Computed values

Crystal & System & Method & Remark & Result \\
\hline
amorphous In-Ga-Zn oxide (In:Ga:Zn = 2:3:1) & Ga atom (neighbours O at 1.84, 1.85, 2.06 and 2.09 Å; H at 1.60 Å; nearest metal Zn at 2.98 Å; 1.6 Å from the defect) at an O vacancy holding one H (charge -1; as H on metal; the missing O was bonded to 3 In and 1 Ga; nearest metals Ga at 2.0 Å, In at 2.3 Å, In at 2.3 Å, In at 2.4 Å and Ga at 2.8 Å) & r2SCAN ΔSCF & not checked against measurements; a learned potential made the glass; it may ionize in a larger cell; metals trap two of the electrons, and in HSE06 such forms are almost never as stable as charge +1; includes a lasting rearrangement of the glass; without the cell's charged background, about 0.2 eV higher per unit of positive charge & ΔEB(Ga 2p) with respect to the pristine-film Ga average -0.43 eV \\
amorphous Ga-Zn oxide (Ga:Zn = 5:1) & Ga atom (neighbours O at 1.87, 1.88, 1.98, 1.98 and 1.99 Å; nearest metal Ga at 2.73 Å), defect-free, quenched sample 5 & r2SCAN ΔSCF & not checked against measurements; a learned potential made the glass & ΔEB(Ga 2p) with respect to the pristine-film Ga average -0.06 eV \\
SiO2 on GaN(1-100) & Ga atom (bonded to 3 N at 1.85 to 1.88 Å; 2.4 Å from the defect's centre; 3.3 Å into the GaN from the interface) at an N vacancy (charge +3; 4.4 Å into the GaN from the interface) in a stack & HSE06 ΔSCF & atoms' shifts narrowly missed their lab check; one small model of the interface & Ga 2p XPS chemical shift relative to the average binding energy inside defect-free GaN 2.20 eV \\
Si3N4 on the polar faces of Al0.25Ga0.75N & Ga atom (bonded to 3 N at 1.94 to 1.98 Å; 1.9 Å from the defect's centre; 4.0 Å into the Al0.25Ga0.75N from the interface at the N face (000-1) of Al0.25Ga0.75N) at an N vacancy (charge +1; 3.3 Å into the Al0.25Ga0.75N from the interface at the N face (000-1) of Al0.25Ga0.75N) in a stack & HSE06 ΔSCF & atoms' shifts narrowly missed their lab check; one small model of the interface & Ga 2p chemical shift relative to the same atom in the absence of the defect 0.45 eV \\
amorphous InGaZnO_x (In/Ga/Zn molar ratio 3/2/1) & Ga atom (neighbours O at 1.85, 1.87, 1.88 and 2.24 Å; H at 1.71 Å; nearest metal In at 3.02 Å; 1.71 Å from the defect) at an O vacancy holding two H (charge 0; as two H on metals; the missing O was bonded to 1 In and 2 Ga; nearest metals Ga at 2.1 Å, In at 2.1 Å, Ga at 2.4 Å, Ga at 3.2 Å and In at 3.7 Å) & LAK ΔSCF on r2SCAN geometries & not checked against measurements; a learned potential made the glass & ΔEB(Ga 2p) with respect to the pristine-film Ga average -0.01 eV \\
amorphous oxide of In and Ga in the atomic ratio 2:1 & Ga atom (neighbours O at 1.86, 1.86 and 1.88 Å; H at 1.56 Å; nearest metal Ga at 3.04 Å; 1.56 Å from the defect) at an O vacancy with one H 2.8 Å away (charge -1; as H on metal; the missing O was bonded to 2 In and 2 Ga; the metals nearest to the vacant site are In at 1.8 Å, Ga at 1.9 Å, In at 2.2 Å, Ga at 2.5 Å and Ga at 3.6 Å) & r2SCAN ΔSCF & not checked against measurements; a learned potential made the glass; metals trap two of the electrons, and in HSE06 such forms are almost never as stable as charge +1; includes a lasting rearrangement of the glass; without the cell's charged background, about 0.2 eV higher per unit of positive charge & ΔEB(Ga 2p) with respect to the pristine-film Ga average -0.35 eV \\
amorphous Al2O3/amorphous InGaZnO4 heterostructure & Ga atom (bonded to 5 O at 1.81 to 2.21 Å; 3.7 Å from the defect's centre; 0.9 Å into the amorphous InGaZnO4 from the interface) at C on O's site with added H (charge +7; 4.6 Å into the amorphous InGaZnO4 from the interface) in a stack & PBEsol ΔSCF on HSE06 geometries & atoms' shifts narrowly missed their lab check; one small model of the interface; includes a wider rearrangement of the stack; an unsure alignment; atoms move off their sites & Ga 2p chemical shift relative to the same atom in the absence of the defect 1.67 eV; Ga 2p binding-energy shift excluding final-state screening, vs. the same atom with no defect 1.60 eV; final-state relaxation contribution to the Ga 2p BE shift vs. the same atom with no defect 0.07 eV \\
amorphous In-Ga-Zn oxide (In:Ga:Zn = 3:1:1) & Ga atom (neighbours O at 1.82, 1.82 and 1.91 Å; H at 1.56 Å; nearest metal In at 3.01 Å; 1.56 Å from the defect) at an O vacancy holding one H (charge +1; as H on metal; the missing O was bonded to 2 In, 1 Ga and 1 Zn; nearest metals Ga at 1.7 Å, In at 2.2 Å, In at 2.3 Å, Zn at 2.7 Å and Ga at 3.2 Å) & r2SCAN ΔSCF & not checked against measurements; a learned potential made the glass; includes a lasting rearrangement of the glass; without the cell's charged background, about 0.2 eV higher per unit of positive charge & ΔEB(Ga 2p) with respect to the pristine-film Ga average 0.25 eV \\